| Compound | Symmetry | System | Theory | Result |
|---|---|---|---|---|
| RuP2O7 | P-1 | at 600 K | r2SCAN | lattice thermal conductivity along the a axis 4.6 W m-1 K-1; κL,b 3.9 W m-1 K-1; c-axis phonon thermal conductivity kph 3.4 W m-1 K-1 |
| Ni2GaS3 | Cc | - | r²SCAN+U and PBEsol+U | maximum thickness-shear-mode (TSM) coupling coefficient k² 4.0 %; maximum e31,f 0.60 C/m²; largest energy harvesting figure of merit e31,f²/ε 3.0 GPa |